* tetragonal RhMnSr2O6 in I4/m: r2SCAN+U heat of formation -2.20 eV atom⁻¹
* Nb4AuAl in Cmmm: r2SCAN width of the energy range where the principal components of Re ε differ in sign 0.00 eV, absorptive part ε_2 of the interband dielectric function averaged from 800 to 2500 nm 44
* huntite-type yttrium aluminum borate: r2SCAN average atomic basin volume of yttrium from Bader analysis 12.4 Å³, average atomic basin volume of aluminum from Bader analysis 3.2 Å³, average atomic basin volume of boron from Bader analysis 1.4 Å³, average atomic basin volume of oxygen from Bader analysis 12.7 Å³
* hexagonal Sn2AlHf6 in P-62m: r2SCAN compression modulus 120 GPa
* tetragonal CrAlNiO4 in P4_1: r2SCAN+U shifted to the HSE06 gap long-wavelength refractive index 1.97, electronic dielectric constant 3.89, RI at 589 nm 2.02, long-wavelength birefringence 0.004, 589 nm birefringence 0.006, Abbe value 30
* orthorhombic PtHgMgO4 in Imma: HSE06 theoretical E_gap 2.48 eV
* tetragonal CuFrBr2 in P4_2/m: r2SCAN+rVV10 shifted to the HSE06 gap n(E ⊥ c) at 589 nm 1.68, n_c(589 nm) 1.69
* tetragonal Ni15Fe4Mn in P4/mmm: r2SCAN magnetic moment 1.34 μB per atom